{"formula": "Ba8RhAu4", "sg": "R-3m, no. 166", "case": "neutral antisite Rh on the Au sublattice (site 1 of 2), 26-atom supercell, referenced to the pure elements", "xc": "r2SCAN", "defect formation enthalpy ΔH_f [eV]": 1.9}
{"formula": "Ti2NbSb", "sg": "P4/mmm", "xc": "r2SCAN", "calculated E_gap [eV]": 0.0}
{"formula": "HfTiS4", "sg": "C2/m, no. 12", "case": "2D form, 2 monolayers", "xc": "HSE06+D3", "calculated E_g (direct) [eV]": 1.212}
{"formula": "Zn2SnGeAs4", "sg": "I-4, no. 82", "case": "Si replacing Sn, substituted fraction x = 1/5", "xc": "OFR2", "remark": "doubtful: it includes the strain energy of another functional's geometry", "substitutional energy [eV]": 0.0}
{"formula": "PtNi2Ga (100)", "sg": "I-4m2, no. 119", "case": "slab thickness = 3.7 Å", "xc": "PBEsol", "calculated E_gap [eV]": 0.0}
{"formula": "FeZn2", "sg": "Cmcm, no. 63", "xc": "HSE06", "remark": "doubtful: it includes the strain energy of another functional's geometry", "formation energy per atom [eV per atom]": 0.0}
{"formula": "La4YIn5 (101)", "sg": "P4/mmm, no. 123", "case": "slab thickness = 11.2 Å", "xc": "vdW-DF3-opt1", "remark": "doubtful: it includes the strain energy of another functional's geometry", "surface energy [J/m^2]": 1.2}
{"formula": "TaIr5", "sg": "Cmmm", "case": "(100) surface, 3.9 Å film", "xc": "r2SCAN+SOC", "electronic DOS in a window of about ±0.2 eV centered on the Fermi energy [states/eV per atom]": 1.341}
{"formula": "Ca3AuAl3Ge2", "sg": "P31m", "case": "neutral Ca vacancy, 27-atom cell, from the pure elements", "xc": "HSE06", "remark": "doubtful: it includes the strain energy of another functional's geometry", "defect formation enthalpy ΔH_f [eV]": 2.9}
{"formula": "Au2In2Bi", "sg": "Cmc21", "case": "(100) surface, 6.4 Å film", "xc": "r2SCAN+SOC", "workfunction [eV]": 4.2}
{"formula": "Ca3Pd2Ga3Ge (10-10)", "sg": "P-62m, no. 189", "case": "slab thickness = 12.6 Å", "xc": "PBEsol", "electronic DOS in a window of about ±0.2 eV centered on the Fermi energy [states/eV per atom]": 0.412}
{"formula": "Mg2GaAl3O8", "sg": "R3m, no. 160", "case": "F replacing O (next to 3 Al and 1 Mg), substituted fraction x = 1/32", "xc": "vdW-DF2", "remark": "doubtful: it includes the strain energy of another functional's geometry", "substitutional energy [eV]": 1.1}